Calculated properties

We ran DFT (r2SCAN) on ZnGeF6 (P-31c) and found that its n(Zn 3d) per atom summed over filled states is 10, its Zn 3d-band center vs. VBM (occupied states) is -2.17 eV, its n(Ge 4s) per atom summed over filled states is 0.5, its Ge 4s-band center vs. VBM (occupied states) is -7.17 eV, its n(Ge 4p) per atom summed over filled states is 0.7 and its Ge 4p-band center vs. VBM (occupied states) is -4.18 eV.